Calculated properties

Task: estimate the GGA-PBEsol result for the band of the Si-H stretch of SiH2 bonded to I and O (2 modes per cell) at the reacting site after the step O-H* + SiH2I2 → O-SiH2I* + HI on amorphous SiO2 with 4.1 OH/nm² (lateral cell size 1.5 nm²) (remark: not checked against measurements; one small patch, and a learned potential made the glass; the product may have lower forms; rough, from few k-points).
Answer: in-plane infrared intensity Ix + Iy per cell 61 km/mol

Q: What does GGA-PBEsol give for the band of the symmetric Ge-Si stretch of Si bonded to two Cl and two Ge (mixed with the symmetric Si-Cl stretch of Cl bonded to Si; motion of the slab's own bonds; one mode per cell) at the reacting site after the step SiCl2(g) → SiCl2* (at the two atoms of one dimer (bare Ge and bare Ge)) on otherwise hydrogen-saturated 2×1 silicon (001) surface (lateral cell size 2.4 nm²) (remark: not checked against measurements; the product may have lower forms; less sure, as it couples to atoms that were held)?
A: The absolute IR intensity A per cell (E-field perpendicular to the surface) is 2.2 km/mol.